Calculated properties

| Formula | Space group | System | Functional | Remark | Result |
|---|---|---|---|---|---|
| WSn2S4Se2 | P-6m2 | on the lattice of WMo2S4Se2 | rev-vdW-DF2 | - | density of states within about 0.2 eV of the Fermi level 0.296 states/eV per atom |
| trigonal Pt2S3Se3Ti | P3m1 | -1.6% biaxial strain in the (0001) plane | SOGGA | - | density of states within about 0.2 eV of the Fermi level 0.125 states/eV per atom |
| hexagonal Co3Ni | P6_3/mmc | at 8 GPa | mBEEF | - | density of states within about 0.2 eV of the Fermi level 0.492 states/eV per atom; spin polarisation near the Fermi level -48.64 %; largest spin moment on one atom 1.812 μB |
| orthorhombic As3B2In2N | Amm2 | - | rVV10 | - | density of states within about 0.2 eV of the Fermi level 0.433 states/eV per atom |
| Rh2Pd2SbAs | P4mm | +2% uniaxial strain along [110], other dimensions held | DFT-r2SCAN | - | density of states within about 0.2 eV of the Fermi level 0.152 states/eV per atom; energy relative to the unstrained cell 4.535 meV/atom; uniaxial stress, positive in tension 4.218 GPa |
| trigonal Ag2O2Sr | P-3m1 | - | DFT-PBEsol | - | density of states within about 0.2 eV of the Fermi level 0.489 states/eV per atom; shear modulus (Hill average) 29.07 GPa; Young's modulus (Hill average) 79.38 GPa; elastic constant C11 136.3 GPa; elastic constant C12 67.68 GPa; elastic constant C13 89.33 GPa |
| PdGeTe4 | P2/m | - | rev-vdW-DF2 | - | density of states within about 0.2 eV of the Fermi level 0.550 states/eV per atom |
| β-brass (CuZn) | Pm-3m | +1.5% biaxial strain in the (111) plane | DFT-r2SCAN | - | density of states within about 0.2 eV of the Fermi level 0.238 states/eV per atom; mean Fermi velocity 13.43 10⁵ m/s; energy relative to the unstrained cell 4.126 meV/atom; mean in-plane stress, positive in tension 3.871 GPa |
| IrCo2AgAl4 | R-3m | on the lattice of IrCo2NiAl4 | HISS | - | density of states within about 0.2 eV of the Fermi level 0.463 states/eV per atom |
| monoclinic Nb2PtS4Se2 | C2/m | - | HISS | - | density of states within about 0.2 eV of the Fermi level 0.116 states/eV per atom |
| Co2PtNi | P4/mmm | -2.4% biaxial strain in the (001) plane | OFR2 | - | density of states within about 0.2 eV of the Fermi level 0.816 states/eV per atom; mean Fermi velocity 3.885 10⁵ m/s; spin polarisation near the Fermi level -55.84 %; largest spin moment on one atom 1.813 μB |
| tetragonal AgLaN | P4/nmm | - | DFT-PBEsol | - | density of states within about 0.2 eV of the Fermi level 0.642 states/eV per atom |
| hexagonal FeMg5Y3 | P-62m | on the lattice of Y3FeIn5 | SOGGA | - | density of states within about 0.2 eV of the Fermi level 1.224 states/eV per atom; spin polarisation near the Fermi level -17.19 %; largest spin moment on one atom 2.181 μB |
| rhombohedral Ta2W3 | R-3m | - | r²SCAN-L | - | density of states within about 0.2 eV of the Fermi level 0.569 states/eV per atom |
| trigonal BaCu2MgP2 | P-3m1 | +3% biaxial strain in the (10-10) plane | v2-sregTM | - | density of states within about 0.2 eV of the Fermi level 0.142 states/eV per atom |
| TaNbMo8 | P4/m | - | DFT-PBEsol | - | density of states within about 0.2 eV of the Fermi level 0.507 states/eV per atom |
| orthorhombic AgMo | Pmma | - | WC | - | density of states within about 0.2 eV of the Fermi level 0.849 states/eV per atom; mean Fermi velocity 3.748 10⁵ m/s |
| cubic Co2GeRe | Fm-3m | - | PBEsol+SOC | - | density of states within about 0.2 eV of the Fermi level 1.663 states/eV per atom; largest spin moment on one atom 1.091 μB; largest orbital moment on one atom, in size 0.106 μB |
| cubic BCu2Pd6 | Fm-3m | +1% biaxial strain in the (001) plane | OFR2 | - | density of states within about 0.2 eV of the Fermi level 0.579 states/eV per atom |
| tetragonal AlCu2Zr5 | I4/mmm | - | DFT-PBEsol | - | density of states within about 0.2 eV of the Fermi level 0.770 states/eV per atom |
| InGeP | P3m1 | - | OFR2 | - | density of states within about 0.2 eV of the Fermi level 0.301 states/eV per atom; mean Fermi velocity 9.779 10⁵ m/s; energy relative to the P63mc structure -38.88 meV/atom |
| Hf6Al2O | P-3m1 | - | LAK | - | density of states within about 0.2 eV of the Fermi level 0.694 states/eV per atom |
| tetragonal Cr8Ni | I4/mmm | - | DFT-HSE06 | - | density of states within about 0.2 eV of the Fermi level 0.680 states/eV per atom |
| orthorhombic Au3Cu | Pmmn | +1.6% biaxial strain in the (001) plane | DFT-HSE06 | doubtful: the k-mesh, or the interpolation on it, may be too coarse | density of states within about 0.2 eV of the Fermi level 0.269 states/eV per atom |